Computed values

1. second transition state in the aqueous cleavage of the Si-O bond of Si(CH3)3-OSiH3 (a cluster model of a low-k organosilicate) by NH2O⁻, 3 further explicit waters, etchant at 1 mol/L, associative path; at this point: Si-O breaks: B3LYP-D4/C-PCM Si-O distance (bond to the leaving group) 2.332 Å, magnitude of the imaginary frequency 89 cm-1
2. Ru(0001) surface with a monolayer of hydrogen adsorbed at fcc hollow sites, N atom (bonded to O, and to 3 Ru of the surface) of intact adsorbed NO, at a coverage of 0.99/nm²: r²SCAN ΔSCF on r²SCAN+rVV10 geometries (remark: a bond of the surface opens) core-level N 1s binding energy (from the Fermi level, calibrated to one measured line) 399.91 eV
3. low-cristobalite SiO2(101) surface with 4.9 Cl per 100 Å², etch step (*O)3SiCl + HF(g) + NH3(g) → (*O)3SiF + HCl(g) + NH3(g) (HF replacing Cl, with NH3 as the proton's relay), 1.63 nm² surface cell: HSE06-D3(BJ)//r²SCAN+rVV10 with a ωB97M-V cluster correction (remark: not checked against measurements) co-adsorption energy of both molecules before reaction (negative if bound) -0.88 eV, reaction energy (from the separated reactants to the separated products) -0.49 eV
4. antipolar o-ZrO2 (Pbca) containing 12.5% Al and 6.25% Ti on a cation basis plus compensating V_O on 3.12% of the O sublattice, fully relaxed Zr26Al4Ti2O62 supercell, one special quasi-random structure: DFT (PBEsol) (remark: not checked against measurements) energy relative to the polar Pca21 phase 12.7 meV per formula unit